Calculated properties

Task: estimate the LAK on r2SCAN geometries result for an O atom (bonded to 4 In; to 3 In without the defect; 3.94 Å from the defect) at an O vacancy holding one H (charge +1; as H on metal; the missing O was bonded to 4 In; nearest metals In at 2.1 Å, In at 2.2 Å, In at 2.3 Å, In at 3.0 Å and Ga at 3.3 Å) in amorphous indium gallium oxide with an atomic In:Ga ratio of 3:1 (remark: such values missed their lab check; a learned potential made the glass).
Answer: quadrupole coupling C_Q of ¹⁷O 3.03 MHz